* N₂(ads) on CO-precovered Rh(111) with a CO areal density of 9.9 × 10^14 cm⁻², supercell area of 1.01 nm²: rev-vdW-DF2 nearest surface Rh distance from adsorbate N 1.98 Å, d(N–N) in the adsorbate 1.11 Å